{"compound": "α-cristobalite SiO2(101) with single silanols (one OH per surface Si) at 4.9 per nm²", "system": "reaction O-Co(C5H5)* + iPrOH → O-Co(OiPr)* + CpH (co-reactant's ligand exchange; following O-H* + CoCp2 → O-Co(C5H5)* + CpH; the grafted Co is bonded to one O and one OH of the surface), 1.63 nm² cell", "method": "transition-state theory on rev-vdW-DF2//r2SCAN+rVV10", "remark": "r2SCAN+rVV10 missed its lab check on barriers; a second program differs on some of this step's energies; its electronic state is in doubt; the products lie above the transition state; the reference surface isn't in its lowest form; the reference surface relaxed to a lower form", "log10 of the surface reaction rate constant in s⁻¹, starting from the adsorbed state, at 100 °C": -1.8, "log10 of the surface reaction rate constant in s⁻¹, starting from the adsorbed state, at 200 °C": 1.1, "log10 of the surface reaction rate constant in s⁻¹, starting from the adsorbed state, at 300 °C": 3.0, "log10 of the surface reaction rate constant in s⁻¹, starting from the adsorbed state, at 400 °C": 4.3}
{"compound": "OH-functionalized silicon (111) with a single Si-OH bond at each outermost atom", "system": "etch step (*Si)3Si(OH) + HF(g) + HF(g) → (*Si)3SiF + HF(g) + H2O(g) (HF replacing OH, with a second HF as the proton's relay), 1.15 nm² cell", "method": "transition-state theory on HSE06-D3(BJ)//r2SCAN+rVV10 with a CCSD(T) cluster correction", "remark": "r2SCAN+rVV10 missed its lab check on barriers; a higher saddle may lie on the way", "log10 k (k in s⁻¹, reaction from the adsorbed state, 25 °C)": -8.7, "log10 k (k in s⁻¹, reaction from the adsorbed state, 250 °C)": 0.5, "log10 k (k in s⁻¹, reaction from the adsorbed state, 600 °C)": 5.4}
{"compound": "otherwise clean Ge(001)-2×1, strained by −1.5% in its plane", "system": "reaction GeH3* → GeH2* + H* (decomposition of an adsorbed fragment; the group's H moves to a surface Ge atom that is three or more bonds from its site) at the two atoms of one dimer (Ge-GeH3 and Ge-H), 2.48 nm² cell", "method": "transition-state theory on rev-vdW-DF2//r2SCAN+rVV10", "remark": "r2SCAN+rVV10 missed its lab check on barriers; a lower path may exist", "log₁₀ of the first-order rate constant for barrier crossing at 300 °C, in s⁻¹": 3.6, "log₁₀ of the first-order rate constant for barrier crossing at 400 °C, in s⁻¹": 4.9, "log₁₀ of the first-order rate constant for barrier crossing at 500 °C, in s⁻¹": 5.9}
{"compound": "β-Si3N4(0001) with NH2 and NH coverages of 6.0 and 6.0 nm⁻²", "system": "etch step (*N)2(*NH)SiF + HF(g) → (*N)2SiF2···*NH2 (HF adding across the Si-N back bond (to *NH); biaxially strained by -2%), 1.44 nm² cell", "method": "transition-state theory on HSE06-D3(BJ)//r2SCAN+rVV10 with a CCSD(T) cluster correction", "remark": "r2SCAN+rVV10 missed its lab check on barriers; a lower path may exist", "log10 k (k in s⁻¹, reaction from the adsorbed state, 25 °C)": -16.7, "log10 k (k in s⁻¹, reaction from the adsorbed state, 250 °C)": -4.1, "log10 k (k in s⁻¹, reaction from the adsorbed state, 600 °C)": 2.6}
{"compound": "α-Al2O3(0001), chlorinated, 5.1 terminal Cl plus 5.1 bridging OH per nm²", "system": "reaction O-H* + AlMe2(OiPr) → O-AlMe(OiPr)* + CH4 (first ligand exchange), 1.37 nm² cell", "method": "transition-state theory on HSE06-D3(BJ)//r2SCAN+rVV10", "remark": "r2SCAN+rVV10 missed its lab check on barriers", "log10 of the surface reaction rate constant in s⁻¹, starting from the adsorbed state, at 100 °C": -3.3, "log10 of the surface reaction rate constant in s⁻¹, starting from the adsorbed state, at 200 °C": -0.2, "log10 of the surface reaction rate constant in s⁻¹, starting from the adsorbed state, at 300 °C": 1.9, "log10 of the surface reaction rate constant in s⁻¹, starting from the adsorbed state, at 400 °C": 3.3}
{"compound": "otherwise clean (110)-oriented GaAs surface", "system": "reaction H* + H* → H2(g) (recombinative desorption) at two top atoms that face each other across a trough (Ga-H and As-H), 1.35 nm² cell", "method": "transition-state theory on RPBE//r2SCAN+rVV10", "remark": "r2SCAN+rVV10 missed its lab check on barriers", "log₁₀ of the first-order rate constant for barrier crossing at 400 °C, in s⁻¹": 9.3, "log₁₀ of the first-order rate constant for barrier crossing at 550 °C, in s⁻¹": 10.0, "log₁₀ of the first-order rate constant for barrier crossing at 700 °C, in s⁻¹": 10.4}
{"compound": "Si0.5Ge0.5(001)-(2×1) at the Si in-plane lattice parameter (ε = −2.0%), otherwise clean", "system": "reaction SiCl2* → SiCl* + Cl* (decomposition of an adsorbed fragment; the group's Cl moves to a surface Si atom that is two bonds from its site) bridging the two atoms of one dimer (Si and Si), 2.36 nm² cell", "method": "transition-state theory on RPBE//r2SCAN+rVV10", "remark": "r2SCAN+rVV10 missed its lab check on barriers; may be too high, as neighbouring dimers tilt alike at a saddle; one random arrangement of the alloy", "log₁₀ of the first-order rate constant for barrier crossing at 400 °C, in s⁻¹": 9.4, "log₁₀ of the first-order rate constant for barrier crossing at 600 °C, in s⁻¹": 10.2, "log₁₀ of the first-order rate constant for barrier crossing at 800 °C, in s⁻¹": 10.7, "log₁₀ of the first-order rate constant for barrier crossing at 1000 °C, in s⁻¹": 11.0}
{"compound": "anatase TiO2(001) surface hydroxylated with 4.7 singly coordinated (terminal) OH per nm²", "system": "reaction O-Ti(OtBu)3* + H2O → O-Ti(OH)(OtBu)2* + tBuOH (co-reactant's ligand exchange; following O-H* + Ti(OtBu)4 → O-Ti(OtBu)3* + tBuOH; the grafted Ti is bonded to one O and one OH of the surface), 1.28 nm² cell", "method": "transition-state theory on RPBE//r2SCAN+rVV10", "remark": "r2SCAN+rVV10 missed its lab check on barriers; the products lie above the transition state", "log10 of the surface reaction rate constant in s⁻¹, starting from the adsorbed state, at 300 °C": 6.5, "log10 of the surface reaction rate constant in s⁻¹, starting from the adsorbed state, at 400 °C": 7.4}
{"compound": "monolayer MoS2, with one top S in 16 missing", "system": "reaction TiCl4 → TiCl3* + Cl* (dissociative adsorption), 1.40 nm² cell", "method": "transition-state theory on HSE06-D3(BJ)//r2SCAN+rVV10", "remark": "r2SCAN+rVV10 missed its lab check on barriers; a spin crossing wasn't calculated; the saddle may be that of another motion", "log10 of the surface reaction rate constant in s⁻¹, starting from the adsorbed state, at 300 °C": 6.7, "log10 of the surface reaction rate constant in s⁻¹, starting from the adsorbed state, at 400 °C": 7.4}
{"compound": "otherwise clean GaP(110)", "system": "reaction AsH2C(CH3)3(g) + CH3* → AsHC(CH3)3* + CH4(g) (exchange with a surface group; the molecule's H atom bonds to the surface group's C atom, and the rest of the molecule stays on the surface) at a surface Ga atom, a neighbouring P bears H, 1.25 nm² cell", "method": "transition-state theory on rev-vdW-DF2//r2SCAN+rVV10", "remark": "not checked against measurements", "base-10 logarithm of the forward reaction rate constant (s⁻¹) from the adsorbed complex at 400 °C": 1.0, "base-10 logarithm of the forward reaction rate constant (s⁻¹) from the adsorbed complex at 550 °C": 3.1, "base-10 logarithm of the forward reaction rate constant (s⁻¹) from the adsorbed complex at 700 °C": 4.5}
{"compound": "Ta(110) clean surface", "system": "reaction F* + SiF3* → SiF4 (ligand's removal by a reducing agent's fragment; following SiF4 → SiF3* + F*; the grafted Si is bonded to three Ta of the surface), 1.23 nm² cell", "method": "transition-state theory on rev-vdW-DF2//r2SCAN+rVV10", "remark": "not checked against measurements; its electronic state is in doubt; the products lie above the transition state", "log₁₀ of the first-order rate constant for barrier crossing at 100 °C, in s⁻¹": 0.8, "log₁₀ of the first-order rate constant for barrier crossing at 200 °C, in s⁻¹": 3.5, "log₁₀ of the first-order rate constant for barrier crossing at 300 °C, in s⁻¹": 5.2, "log₁₀ of the first-order rate constant for barrier crossing at 400 °C, in s⁻¹": 6.4}
{"compound": "bare Pt(111)", "system": "reaction AlMe2* → AlMe* + Me* (further dissociation; following AlMe3 → AlMe2* + Me*; the grafted Al is bonded to three Pt of the surface), 1.07 nm² cell", "method": "transition-state theory on RPBE//r2SCAN+rVV10", "remark": "not checked against measurements; a ligand had already left the adsorbed group, unlike in the equation; its electronic state is in doubt; the starting fragment isn't quite the equation's; the starting surface has a lower form", "decadic logarithm of the kinetic constant in 1/s from the starting configuration of the reaction path at 100 °C": -13.2, "decadic logarithm of the kinetic constant in 1/s from the starting configuration of the reaction path at 200 °C": -7.9, "decadic logarithm of the kinetic constant in 1/s from the starting configuration of the reaction path at 300 °C": -4.5, "decadic logarithm of the kinetic constant in 1/s from the starting configuration of the reaction path at 400 °C": -2.0}